First-principles data

[DFT (r2SCAN)] SrSi7P10 (space group P1, #1), for T = 300 K: frequency below which heat is carried in 100 nm grains (50%) = 123 cm-1, frequency below which heat is carried in 100 nm grains (90%) = 307 cm-1
[DFT (r2SCAN)] indium β-alumina (InAl11O17), for T = 600 K: median free path (heat carriers) = 6.7 nm, median speed (heat carriers) = 4.6 km/s, median lifetime (heat carriers) = 1.4 ps
[DFT (r2SCAN)] K2CO3 (space group P21/c): static dielectric constant = 6 [lab value: static permittivity 5.6 (289 K)]
[r²SCAN+U] zinc chromium rhodium oxide (ZnCrRhO4) (space group Imma, #74): highest phonon frequency = 677 cm-1, highest longitudinal phonon frequency at gamma = 655 cm-1, mean phonon frequency = 394 cm-1, Debye temperature of the mean phonon frequency = 756 K, widest phonon gap = 22 cm-1, zero point energy = 73.3 meV/atom
[DFT (r2SCAN)] MgTe2O5 (space group Pbcn), at 300 K: cubic forces at classical thermal displacements percent of harmonic = 16, four phonon percent of heat carrying phonons scattering = 8, tunnelling percent of conductivity = 16
[DFT (r2SCAN)] keutschite (AgCu2AsS4): rms displacement at 298 K (Ag, c) = 0.155 Å, rms displacement at 298 K (Ag, perpendicular to c) = 0.161 Å, rms displacement at 298 K (Cu, c) = 0.138 Å, rms displacement at 298 K (Cu, perpendicular to c) = 0.137 Å, rms displacement at 298 K (As, c) = 0.088 Å, rms displacement at 298 K (As, perpendicular to c) = 0.089 Å
[HSE06+SOC] Sb(SeO3)F (space group P21/m, #11), electrons: Seebeck coefficient at 600 K (doping 1e+18 per cm³) = -742 μV/K, Seebeck coefficient at 600 K (doping 1e+19 per cm³) = -544 μV/K, Seebeck coefficient at 600 K (doping 1e+20 per cm³) = -346 μV/K, Seebeck coefficient at 600 K (doping 1e+21 per cm³) = -154 μV/K
[DFT (r2SCAN)] InAsO3 (space group R3m) (remark: signs depend on the cell's orientation): ions' part of the Pockels coefficient (r33) = -0.72 pm/V, ions' part of the Pockels coefficient (r22) = -0.91 pm/V, ions' part of the Pockels coefficient (r51) = -0.13 pm/V, ions' part of the Pockels coefficient (r13) = -0.17 pm/V
[DFT (r2SCAN)] Ba2Zn2O2TeSe (space group P3m1, #156), for T = 300 K: cubic forces at classical thermal displacements percent of harmonic = 23, four phonon percent of heat carrying phonons scattering = 8, tunnelling percent of conductivity = 3
[r²SCAN+SOC] copper niobium oxide (CuNbO3) (space group P21/c, #14) (remark: The undoped crystal's own electrons and holes change the coefficient by 10 μV/K or more up to 10¹⁸ per cm³ at 600 K and up to 10²⁰ at 900 K, and the second set's often at heavier doping and lower temperature too. Those values, of which some even have their sign reversed, hang on the gap, and on giving electrons and holes the same relaxation time. r2SCAN usually makes a gap too narrow. HSE06 gives these bands a gap of 1.80 eV): undoped Seebeck coefficient with scattering by density of states (600 K) = -681 μV/K, undoped Seebeck coefficient with scattering by density of states (900 K) = -474 μV/K
[DFT (r2SCAN)] double perovskite Ca2GaNbO6: rms displacement at 298 K (Ca, a) = 0.081 Å, rms displacement at 298 K (Ca, b) = 0.081 Å, rms displacement at 298 K (Ca, c) = 0.083 Å, rms displacement at 298 K (Ga, a) = 0.061 Å, rms displacement at 298 K (Ga, b) = 0.060 Å, rms displacement at 298 K (Ga, c) = 0.059 Å
[r²SCAN+rVV10] chalcopyrite AgInSe2 (space group I-42d): mean phonon frequency (Ag) = 73 cm-1, mean phonon frequency (In) = 122 cm-1, mean phonon frequency (Se) = 148 cm-1
[r²SCAN+SOC] Ba-Ca-Pb compound BaCaPb (space group Pnma, #62), holes (remark: The undoped crystal's own electrons and holes change the coefficient by 10 μV/K or more up to 10¹⁹ per cm³ at 600 K and up to 10²⁰ at 900 K, and the second set's often at heavier doping and lower temperature too. Those values, of which some even have their sign reversed, hang on the gap, and on giving electrons and holes the same relaxation time. r2SCAN usually makes a gap too narrow. HSE06 gives these bands a gap of 0.38 eV): highest power factor over relaxation time (300 K) = 9.1 ×10¹⁰ W/(m K² s), highest power factor over relaxation time (600 K) = 16 ×10¹⁰ W/(m K² s), highest power factor over relaxation time (900 K) = 18 ×10¹⁰ W/(m K² s)
[DFT (r2SCAN)] Sr3Ga3Ge2NbO14 (space group P321, #150), for T = 300 K: lattice thermal conductivity within one 100 nm grain (a) = 1.4 W/(m K), lattice thermal conductivity within one 100 nm grain (b) = 1.4 W/(m K), lattice thermal conductivity within one 100 nm grain (c) = 2.0 W/(m K)
[r²SCAN+SOC] ZrZn (space group Pm-3m), electrons (remark: The undoped crystal's own electrons and holes change the coefficient by 10 μV/K or more up to 10²⁰ per cm³ at 300 K, up to 10²¹ at 600 K and up to 10²¹ at 900 K, and the second set's often at heavier doping and lower temperature too. Those values, of which some even have their sign reversed, hang on the overlap, and on giving electrons and holes the same relaxation time. HSE06 gives these bands no gap): Seebeck coefficient at 900 K (doping 1e+18 per cm³) = 5 μV/K, Seebeck coefficient at 900 K (doping 1e+19 per cm³) = 4 μV/K, Seebeck coefficient at 900 K (doping 1e+20 per cm³) = 0 μV/K, Seebeck coefficient at 900 K (doping 1e+21 per cm³) = -43 μV/K
[DFT (r2SCAN)] Nb7B6C3 (space group Cmmm): mean linear thermal expansion (1300 K) = 7.8 ppm/K